Computed values

## α-Al2O3, (C_Al + C_Al) complex, charge -4, C1 symmetry, local vibrational mode: the highest of 5, shared by the defect's C and C
PBEsol at r2SCAN's lattice results
remark: its lab check passed, but had no case like this
harmonic wavenumber ν̃: 1821 cm⁻¹

## the transition state of the gas-phase protolysis Ni(acac)2 + HCl → Ni(acac)Cl + Hacac, triplet path; Hacac: acetylacetone (enol), acac: acetylacetonate
ωB97X-V results
d(H–O) of the forming bond: 1.26 angstrom
MBO(H···O) for the bond being formed: 0.35

## dissociation of adsorbed CH3C(CH2)CH3 into adsorbed CH3C(CH2)CH2 and H on Mo(111)
rev-vdW-DF2 results
remark: not checked against measurements
reaction energy with each species adsorbed separately: -0.38 eV

## HF-induced splitting of GeH(SiH3)2-SiH3 (SiGe model cluster) at its Ge–Si bond under aqueous conditions, direct reaction in 1 M etchant without forming an adduct, 3 extra explicit solvent waters
ωB97M-V/C-PCM//B3LYP-D4 results
remark: this method missed its lab check; ωB97M-V's barriers for Ge and SiGe are far above those from measured etch rates
Gibbs free energy barrier at 25 °C (largest rise from the reactants or any preceding minimum): 198.6 kJ/mol
log10 of the Eyring rate constant per bond (s⁻¹) at 25 °C and 1 M etchant: -22.0

## monolayer MoS2, after replacing 1.4 S per nm² by F, 1.40 nm² cell
rev-vdW-DF2//r2SCAN+rVV10 results
ΔE_vac vs. the unmodified surface (referenced to the potential deep in the slab): 0.07 eV

## pristine (0001) facet of Ru, ordered monolayer of the phosphonic acid C8H19O3P (R-PO(OH)2 → RPO3* + H2, R = octyl), grafting density 3.17 molecules/nm², 1 per simulation cell
rev-vdW-DF2 results
remark: this kind of calculation missed its lab check; such changes were mostly too negative
ΔWF upon coating: -0.99 eV

## hexagonal C1 W1 (No. 187), structure type WC, tensile axis ∥ [2-1-10], other σ_ij = 0
DFT (r2SCAN) results
true tensile stress at 30% strain: 66.5 GPa

## monoclinic Al9 Rh2 (No. 14), structure optimized with r2SCAN, axes chosen so that c > b > a
LAK + Boltzmann transport with a constant mean free path results
remark: not checked against measurements
transverse ordinary magnetoresistance Δρ/ρ_0 (three-axis mean, B × mean free path = 100 T·nm): 3.8 %
transverse ordinary magnetoresistance Δρ/ρ_0 (three-axis mean, B × mean free path = 1000 T·nm): 72 %
longitudinal orbital magnetoresistance Δρ/ρ at Bℓ = 100 T nm, averaged over three axes: 2.4 %
longitudinal orbital magnetoresistance Δρ/ρ at Bℓ = 1000 T nm, averaged over three axes: 37 %

## the gas-phase dissociative electron attachment e⁻ + CoHF → CoH⁻ + F
B2GP-PLYP-D3(BJ)//ωB97X-D3(BJ) results
remark: not checked against measurements; a ground state's spin is unsure
thermodynamic threshold energy at 0 K: 4.80 eV

## amorphous SiO_x network with stoichiometry x = 1.75 (represented by Si40O70), reaction Si-O + NH3 → Si-NH2 + H-O of one molecule with one Si-O bond, one site chosen for a low-lying TS, d(Si–O) = 1.63 Å, ∠Si–O–Si = 140°, 4 O on the attacked Si, 2 Si on the leaving O
PBE0-D3(BJ) on r2SCAN+rVV10 geometries results
remark: barely checked against measurements; the glass is a bond-switching model; probably about 0.2 eV too low, to judge by coupled cluster on molecules
ΔE‡ (relative to the separated gas molecule and glass): 0.44 eV
activation energy relative to the molecule's lowest-energy state next to the bond: 1.04 eV

## F on O's site in amorphous In-Ga oxide (In:Ga = 1:2)
DFT (r2SCAN) results
remark: a learned potential made the glass; not checked against measurements; some sites trap no further electrons; some of its traps are shallow in r2SCAN, and may ionise in a larger cell
site-to-site variation (standard deviation) of the +1/-1 defect level: 0.31 eV

## TaSi2(10-12) slab with one As atom substituted at the Ta site 1.2 Å below its Si-terminated surface
BEEF-vdW on rescaled rev-vdW-DF2 geometries results
remark: the same calculation in rev-vdW-DF2 missed its lab check on pure metals; metastable, as the impurity lies lower away from the site; reference state: metastable, as a structure with a displaced host atom lies lower
segregation energy E_seg with respect to the same type of site at a depth of 4.2 Å (negative if this site is favoured): -1.81 eV

## gaseous Si(NMe2)3, name: tris(dimethylamido)silicon
r2SCAN-D4//ωB97X-D3(BJ) results
remark: not checked against measurements
first vertical ionization energy: 6.00 eV
ionization energy (adiabatic): 5.02 eV
electron affinity (vertical): -0.05 eV
adiabatic electron affinity: 0.87 eV
anion VDE: 1.59 eV

## MoOCl4 on a distorted clean cubic TaN(100) surface, molecular adsorbate, areal density 0.65 nm⁻²
r2SCAN+rVV10 results
remark: partly dissociated, with a bond stretched by over 18%; the thin slab distorts; the surface is metastable, as it has a lower form; at best metastable, as a reacted form is lower in r2SCAN+rVV10
net Bader charge of the adsorbate: -1.95 e
change in surface work function due to the adsorbate: 1.65 eV

## RuO4 on clean AlN(10-10), molecular adsorbate, areal density 1.08 nm⁻²
r2SCAN+rVV10 results
remark: partly dissociated, with a bond stretched by over 18%; the gap nearly closes, so it's sensitive to the cell and method
substrate deformation energy E_def,sub: 3.28 eV
distortion energy of the adsorbate, E_dist,ads: 6.71 eV
ΔE_int of the deformed adsorbate and slab: -14.06 eV
nonlocal dispersion contribution to the adsorption energy: -0.42 eV
change in vibrational zero-point energy (ZPE) due to adsorption: 0.04 eV
largest harmonic wavenumber of the adsorbed species: 1008 cm⁻¹

## bare Cu(111), reaction C4H10N* + H2O → BuNH2 + OH* at a full inhibitor layer of butylamine (bound by BuNH2 → C4H10N* + ½ H2; 6.1 per nm²), 1.48 nm² cell, gas at 10 Pa
transition-state theory on r2SCAN+rVV10 results
remark: this method missed its lab check on layers' densities and losses; an unconfirmed saddle; with estimated vibrations
log10 k_r (reverse reaction, k_r in s⁻¹) at 250 °C: 9.1
log10 of the reactive sticking probability at 250 °C: -5.0

## SiO2 (amorphous, 4.1 surface OH per nm²), surface O atom (bonded to Si; accepting an H bond from N, accepting an H bond from O; 0.4 Å below the adsorbate-free surface's top heavy atom) beside reacted trimethyl(pyrrolidino)silane (turned into C7H18NSi (with H from the slab, with no bond to the surface)), surface concentration Γ = 0.69 nm⁻²
r2SCAN+rVV10 results
remark: one small patch, and a learned potential made the glass; the surface is metastable, as it has a lower form; other products may be lower
d(O–Si): 1.58 angstrom
hydrogen-bond distance to the H of the donor O–H group: 1.70 angstrom
hydrogen-bond distance to the H of the donor N–H group: 1.46 angstrom

## wet chemical oxidation of the In-As bond in InAs (cluster model InCl2(H2O)-AsH2) by aqueous Br2, 3 additional explicit water molecules, 1 M etchant, single-step oxidation
ωB97M-V/SMD//B3LYP-D4 results
remark: this method missed its lab check; rough, as its top isn't a saddle; the metal has fewer neighbors than in many solids, so may react far more easily than its film; the metal may hold too few waters; ωB97M-V's barriers on metals are below measured ones
Gibbs free energy barrier at 25 °C (largest rise from the reactants or any preceding minimum): 15.7 kJ/mol
log10 of the Eyring rate constant per bond (s⁻¹) at 25 °C and 1 M etchant: 10.0

## isolated neutral Sc–Kr atom pair, pair energy minus the sum of the isolated-atom energies, lowest state found
scalar-relativistic LDA results
remark: not checked against measurements
energy relative to the separated atoms at R = 0.6 Å: 757.7 eV
energy relative to the separated atoms at R = 0.7 Å: 471.6 eV
energy relative to the separated atoms at R = 0.8 Å: 305.1 eV
energy relative to the separated atoms at R = 0.9 Å: 198.9 eV
energy relative to the separated atoms at R = 1 Å: 131.0 eV
energy relative to the separated atoms at R = 1.1 Å: 88.27 eV

## sinoite (Si2N2O), Fe_Si, charge -2, spin 2, about C1 symmetry, nucleus: Si with 1 O at 1.64 Å and 3 N at 1.64 to 1.75 Å, 3.04 Å from the atom with the most spin
DD-PBE0 on HSE06 geometries results
Voronoi atomic spin population ρ: 0.005 electrons

## gaseous OiPr, name: isopropoxyl radical
binary-encounter-Bethe (BEB) theory on Hartree-Fock orbitals with an ωB97M-V threshold results
remark: not checked against measurements
total electron-impact ionization cross section at 12 eV: 0.0959 Å²
total electron-impact ionization cross section at 15 eV: 0.484 Å²
total electron-impact ionization cross section at 20 eV: 2.23 Å²
total electron-impact ionization cross section at 30 eV: 5.22 Å²
total electron-impact ionization cross section at 50 eV: 8.02 Å²
total electron-impact ionization cross section at 70 eV: 8.82 Å²

## diamond cubic Si, Ge_i, M_tot = 1 μ_B at q = +1, M_tot = 0 μ_B at q = 0, metastable state at q = 0
DFT (r2SCAN) results
remark: one charge is never the lowest (negative U); such energies were too low in their lab check
vertical defect-to-conduction-band transition energy, initial charge 0: 0.62 eV
E_em^vert (h⁺ capture, initial q = 0): 0.15 eV

## amorphous InGaZnO4 (cooled at 270 K/ps), In atom (bonded to 6 O; 3.76 Å from the defect) at an O vacancy holding one H (charge +1; as H on metal; the missing O was bonded to 2 In and 2 Zn; nearest metals In at 1.9 Å, In at 2.4 Å, Zn at 2.8 Å, Zn at 2.8 Å and Zn at 3.0 Å)
LAK on r2SCAN geometries results
remark: such values missed their lab check, which had only other elements; a learned potential made the glass; the sign means little, as η is near 1
QCC C_Q for In-115: 230 MHz

## HfZrO4 (Pc), C on O's site next to a vacancy of O, an ordered alloy, in its lowest form at each charge
DD-r2SCAN results
remark: its two charges lie on unlike sites or axes; not checked against measurements
(0/2-) thermodynamic transition level above the valence band edge: 4.84 eV
linear pressure coefficient of ε(0/-2) − E_VBM: 7 meV/GPa
d[E_C − ε(0/-2)]/dP: 7 meV/GPa